How well do first-principles methods describe FeTa3S6 (P6322)?

### Band gap
| source | value | notes |
|---|---|---|
| expt. | 0 eV | metallic, no gap |
| r²SCAN+rVV10 | 0.00 eV | calculated |
| rev-vdW-DF2 | 0.00 eV | calculated |
| r²SCAN+U | 0.00 eV | calculated |
| PBE | 0.00 eV | calculated |
| r2SCAN | 0.00 eV | calculated |
| HSE06 | 0.00 eV | calculated |
| AM05 | 0.00 eV | calculated |
| PBEsol | 0.00 eV | calculated |

### Lattice constant c
| source | value | notes |
|---|---|---|
| expt. | 12.289 Å | ordered 2s-NbS2 superstructure, X-ray powder diffraction |
| PBEsol | 11.44 Å | calculated |

### Lattice constant a
| source | value | notes |
|---|---|---|
| expt. | 5.739 Å | ordered 2s-NbS2 superstructure, X-ray powder diffraction |
| PBEsol | 5.662 Å | calculated |